First-principles data

ZnCd4S2Se3 (space group R3m), +2% biaxial strain in the (0001) plane | DFT-PBEsol (remark: without LO-TO splitting) | highest phonon wavenumber at q = 0 (without LO–TO splitting) 285 cm-1
tetragonal Mg₄PdGa (space group I422, tetragonal) | PET-OMat-S (machine-learned potential) (remark: without LO-TO splitting) | highest phonon wavenumber at q = 0 (without LO–TO splitting) 259 cm-1
hexagonal Zr₄InO₂Se (space group P6̄m2, hexagonal) | DFT-PBEsol (remark: without LO-TO splitting) | highest phonon wavenumber at q = 0 (without LO–TO splitting) 419 cm-1
rhombohedral B₇P₂As₃Sb₂ (space group R3m, rhombohedral) | PET-MAD-S 1.6 (machine-learned potential) (remark: without LO-TO splitting) | highest phonon wavenumber at q = 0 (without LO–TO splitting) 800 cm-1